## Sc2HfAlC (space group P4/mmm), (101) surface, ending in ScHf over ScAlC and, on the other side, ending in ScAlC over ScHf
r²SCAN results
mean surface energy: 2.32 J/m²
mean tensile surface stress averaged over directions: 1.2 N/m

## Al2Pt3Zr (space group P63/mmc), (0001) face, Pt termination above Al and, on the other side, Al termination above Pt
r²SCAN results
mean surface energy: 1.91 J/m²
mean tensile surface stress averaged over directions: 2.0 N/m

## LaMnCoSi2 (space group I-4m2), (103) surface, ending in half a plane of Mn over Si and, on the other side, ending in half a plane of Mn over Co
r²SCAN results
mean surface energy: 1.44 J/m²
mean tensile surface stress averaged over directions: 1.2 N/m

## Ca2CuNi3Si2 (space group P3m1), (10-11) face, half a plane of Ni termination above Si and, on the other side, half a plane of Ni termination above Cu
r²SCAN results
mean surface energy: 1.61 J/m²
mean tensile surface stress averaged over directions: 0.7 N/m

## GeV7 (space group Pm-3), (110) face, 2 V termination above VGe and, on the other side, 2 V termination above 2 V and VGe
r²SCAN results
mean surface energy: 2.91 J/m²
mean tensile surface stress averaged over directions: 1.3 N/m

## Ba6Ga5N (space group R-3c), (10-11) face, Ga termination above Ba, Ba (out of Ba2Ga) and Ba and, on the other side, Ga termination above Ba, BaGa (out of Ba2Ga) and Ba
r²SCAN results
mean surface energy: 0.65 J/m²
mean tensile surface stress averaged over directions: 0.3 N/m

## IrMo2Rh (space group Pmm2), (011) face, Mo termination above Ir and, on the other side, Mo termination above Rh
r²SCAN results
mean surface energy: 3.11 J/m²
mean tensile surface stress averaged over directions: 1.2 N/m

## BaGe2RhRu (space group I-4m2), (101) face, half a plane of Ba termination above Ru and, on the other side, half a plane of Ba termination above Rh
r²SCAN results
mean surface energy: 1.46 J/m²
mean tensile surface stress averaged over directions: 0.8 N/m